Simulation summary

When PtNiSi₂ (Pmc2₁, no. 26) (ε_biax = -1.6% in the (100) plane) is calculated with GGA-PBE, the longest distance from Pt to its first shell of neighbours is 2.805 Å and the strain normal to the (100) plane is 1.824 %. When CoPt₂NiSi₄ (Pm, no. 6) (ε_biax = -3% in the (010) plane) is calculated with r²SCAN, the longest distance from Pt to its first shell of neighbours is 2.887 Å and the strain normal to the (010) plane is 3.678 %.